Computed values

hexagonal AsGa₂Te (P6₃/mmc, No. 194) by r²SCAN (remark: without LO-TO splitting) => highest zone-center phonon 181 cm⁻¹
orthorhombic FeMnZn₄ (Immm, No. 71) by MACE-MPA-0 (machine-learned potential) => shear modulus (Hill average) 44.24 GPa, Young's modulus (Hill average) 114.6 GPa, Poisson's ratio (Hill average) 0.296, longitudinal speed of sound in a polycrystal 4.527 km/s, transverse speed of sound in a polycrystal 2.438 km/s, elastic Debye temperature 337.4 K
monoclinic Cd₆Pb₂SSe₇ (Cm, No. 8), lattice fixed to that of Pb₂Sn₆Se₇S by HSE06 => theoretical smallest direct gap 1.392 eV
BaTi2HfO6 (P4/mmm) by SevenNet-0 (machine-learned potential) (remark: without LO-TO splitting) => highest zone-center phonon 799 cm⁻¹
cubic Ba₂NiO₆Pt (Fm-3m, No. 225) by PBEsol => magnetic moment 0.23 μB per atom
hexagonal NbSe₈Zr₃ (P-6m2, No. 187) by MS-PBEl (remark: doubtful: it includes the strain energy of another functional's geometry) => formation energy -1.09 eV per atom
trigonal Pt₂Se₇TeV₂ (P3m1, No. 156), spin polarisation off by HSE06+D3(BJ) (remark: doubtful: it includes the strain energy of another functional's geometry) => energy relative to the ferromagnetic start 714.0 meV per V atom
cubic F₆KRuTl (F-43m, No. 216) by LDA => theoretical band gap 0.00 eV